DFT results

| crystal | symmetry | case | method | remark | P–S separation in the most stable configuration found [angstrom] |
|---|---|---|---|---|---|
| cubic Cu | Fm3̄m | substitutional P-S pair (both on Cu sites), supercell size: 108 sites | r2SCAN meta-GGA | the two sharing one site, which wasn't tried, may be lower | 3.14 |